First-principles data

compound; system; method; remark; result
bare α-Al2O3(0001); "surface Al atom (bonded to 6 O; 0.7 Å below the adsorbate-free surface's top heavy atom) beside reacted GeCl4 (split into Cl3Ge (on Al and O) and Cl (on Al)), coverage 0.73 per nm²"; PBEsol ΔSCF on r²SCAN+rVV10 geometries; "its lab check passed, but had no case like this; its calibration, in a metal, may not carry over; other products may be lower"; core-level Al 2p3/2 binding energy (from the vacuum level of the adsorbate-free surface, calibrated to one measured line) 78.55 eV
AlN(10-10), with one F on each top Al and one H on each top N; "surface Al atom (bonded to 4 N; 2.4 Å below the surface's top heavy atom; one of 6 alike)"; r²SCAN ΔSCF on r²SCAN+rVV10 geometries; "its lab check passed, but had no case like this; its calibration, in a metal, may not carry over"; core-level Al 2p3/2 binding energy (from the vacuum level, calibrated to one measured line) 80.26 eV
dried a-SiO2 with strained, exposed Si atoms and 1.4 free OH groups per nm²; "Al atom (in AlCl2; bonded to 2 Cl, and to 2 O of the surface) of reacted AlCl3 (split into AlCl2 (on O) and Cl (on Si)), surface coverage 0.69 nm⁻²"; r²SCAN ΔSCF on r²SCAN+rVV10 geometries; "its lab check passed, but had no case like this; one small patch, and a learned potential made the glass; the surface is metastable, as it has a lower form; its calibration, in a metal, may not carry over; other products may be lower"; core-level Al 2p3/2 binding energy (from the vacuum level of the adsorbate-free surface, calibrated to one measured line) 80.83 eV
bare RuAl(110); "surface Al atom (bonded to 6 Ru and 3 Al, and to F of the adsorbate; level with the adsorbate-free surface's top heavy atom; one of 3 alike) beside reacted SF4 (split into FS (on Ru), F (on Al) and 2 × F (on Al and Ru)), coverage 1.00 per nm²"; r²SCAN ΔSCF on r²SCAN+rVV10 geometries; "its lab check passed, but had no case like this; its calibration, in a metal, may not carry over; other products may be lower"; core-level Al 2p3/2 binding energy (from the Fermi level, calibrated to one measured line) 72.61 eV